First-principles data

PBEsol gives a neutral Cu vacancy in L11 NiCu [R-3m] (32-atom cell) (remark: doubtful) a density of states within about 0.4 eV of the Fermi level of 0.987 states/eV per atom.